{"compound": "Mn3PtS8", "space_group": "R-3m, #166", "method": "r²SCAN+rVV10", "net magnetization [μB/atom]": 0.75}
{"compound": "BaSbH", "space_group": "P1, #1", "system": "Si atom occupying a Sb lattice site (SiSb) (7-fold site), 1-in-12 replacement", "method": "SOGGA11-X", "remark": "doubtful", "calculated largest gap near EF [eV]": 1.733, "calculated E_gap (HOMO-LUMO) [eV]": 1.733, "total spin moment per cell [μB]": 1}
{"compound": "TiCo3(10-10) slab", "space_group": "P6_3/mmc, #194", "system": "film thickness 10.9 Å", "method": "r2SCAN meta-GGA", "remark": "doubtful", "surface energy [J m⁻²]": 2.51}
{"compound": "Ir3PtAl4", "space_group": "P4/mmm", "system": "neutral Pt vacancy, 32-atom cell", "method": "HSE12s", "DOS within ~0.4 eV of EF [states/eV per atom]": 0.151}
{"compound": "ZrTi4Co(110) slab", "space_group": "P4/mmm, #123", "system": "film thickness 4.2 Å", "method": "DFT (PBEsol)", "surface energy [J m⁻²]": 1.76}
{"compound": "Nb3Si2(100) slab", "space_group": "P4/mbm, #127", "system": "film thickness 13.4 Å", "method": "r²SCAN+SOC", "remark": "doubtful: it includes the strain energy of another functional's geometry", "surface energy [J m⁻²]": 2.57}
{"compound": "K4In4AsP3", "space_group": "P1", "method": "HSE06 hybrid DFT", "hole effective mass (harmonic mean over directions) [mₑ]": 0.815, "formation energy referenced to the C2/m phases of KInP and KInAs [meV atom⁻¹]": 1.342}
{"compound": "Sr2NiCu3Si2(11-20) slab", "space_group": "P3m1, #156", "system": "film thickness 4.1 Å", "method": "r²SCAN+rVV10", "surface energy [J m⁻²]": 1.28}
{"compound": "Sr2HgGe(110) slab", "space_group": "Fm-3m, #225", "system": "film thickness 10.9 Å", "method": "r²SCAN+SOC", "surface energy [J m⁻²]": 0.61}
{"compound": "Pt2In3", "space_group": "P-3m1", "system": "Hf substituting for In (6-fold site), 1 in 18", "method": "r2SCAN meta-GGA", "cell parameter a [Å]": 4.574, "lattice parameter c [Å]": 5.568, "average distance from the dopant site to its 6 nearest neighbors [Å]": 2.750, "change in cell volume per atom [%]": 0.287}
{"compound": "RuPt2Al4", "space_group": "R-3m, #166", "method": "DFT (PBEsol)", "DOS within ~0.4 eV of EF [states/eV per atom]": 0.295}
{"compound": "TiTaSn4", "space_group": "I4/mcm, #140", "system": "Bi atom occupying a Ta lattice site (BiTa), 1-in-4 replacement", "method": "r2SCAN meta-GGA", "cell parameter a [Å]": 6.990, "lattice parameter c [Å]": 11.48, "average distance from the dopant site to its 10 nearest neighbors [Å]": 3.145, "change in cell volume per atom [%]": 3.644}
{"compound": "Zr3Co2In3", "space_group": "P31m", "system": "neutral Co vacancy, 24-atom cell, from the pure elements", "method": "r2SCAN meta-GGA", "E_f [eV]": 0.86}
{"compound": "Fr2HgF6", "space_group": "Fm-3m, #225", "method": "MS-PBEl", "remark": "doubtful: the average over energy may be far from the value at the Fermi level itself, and can even change the other way", "DOS within ~0.4 eV of EF [states/eV per atom]": 0.616}
{"compound": "MgHfO3", "space_group": "R-3", "system": "neutral Hf vacancy, 40-atom cell", "method": "DFT-LDA", "total spin moment per cell [μB]": 4, "highest spin moment of any atom [μB]": 0.547}
{"compound": "LaVOSe2", "space_group": "C2/m, #12", "method": "PBEsol+DMFT", "largest long-lived d-shell local moment in the paramagnetic state [μB]": 2.248, "largest instantaneous d-shell magnetic moment [μB]": 2.576}
{"compound": "CdZn2S3", "space_group": "R3m, #160", "system": "Ga atom occupying a Zn lattice site (GaZn) (site 1 of 2), 1-in-8 replacement", "method": "DFT (PBEsol)", "calculated largest gap near EF [eV]": 1.132, "calculated E_gap (HOMO-LUMO) [eV]": 0.000}
{"compound": "CsRbAuCl(11-20) slab", "space_group": "R3m, #160", "system": "film thickness 14.4 Å", "method": "vdW-DF-cx", "remark": "doubtful: it includes the strain energy of another functional's geometry", "surface energy [J m⁻²]": 0.32}
{"compound": "γ-titanium aluminide", "space_group": "P4/mmm, #123", "system": "Ni atom occupying an Al lattice site (NiAl), 1-in-16 replacement", "method": "r²SCAN+rVV10", "DOS within ~0.4 eV of EF [states/eV per atom]": 0.842}
{"compound": "Fe6NiGaN2", "space_group": "Fm-3m, #225", "method": "SOGGA", "DOS within ~0.4 eV of EF [states/eV per atom]": 1.109}
{"compound": "WCo2Ni", "space_group": "I-4m2, #119", "method": "r2SCAN meta-GGA", "cell parameter a [Å]": 3.587, "lattice parameter c [Å]": 7.254, "D_calc [g/cc]": 12.82, "average nearest-neighbour interatomic distance [Å]": 2.537, "smallest interatomic separation [Å]": 2.537}
{"compound": "CsLaTe2(11-20) slab", "space_group": "R-3m, #166", "system": "film thickness 9.4 Å", "method": "r2SCAN meta-GGA", "surface energy [J m⁻²]": 0.42}
{"compound": "NiAg2CuIr3", "space_group": "Cm", "method": "MACE-MPA-0 (machine-learned potential)", "aggregate shear-wave velocity VS [km/s]": 2.052, "Debye temperature derived from elastic moduli [K]": 282.5}
{"compound": "AlGa3Se3S2", "space_group": "Cm, #8", "method": "DFT (PBEsol)", "cell volume per atom [A^3/atom]": 19.8}